Computed values

| Formula | Symmetry | Method | Mean atoms-in-molecules (AIM) basin volume for Hf [Å3] | Mean atoms-in-molecules (AIM) basin volume for Al [Å3] | Mean atoms-in-molecules (AIM) basin volume for Si [Å3] |
|---|---|---|---|---|---|
| HfAlSi | Cmcm | r2SCAN meta-GGA | 14.8 | 9.8 | 24.6 |